crystal, symmetry, case, functional, remark, minimum Pd–Pd nearest-neighbor distance [Å], d_min(Pd–Al) [Å], minimum Al–Al nearest-neighbor distance [Å]
Pd2Al3, P-3m1, "antisite disorder, long-range order parameter 0.00, where 1 is ordered and 0 random", PBEsol, "the lattice partly rebuilt itself on relaxing; a cell changed shape, which a film might not allow; not fully relaxed", 2.64, 2.35, 2.50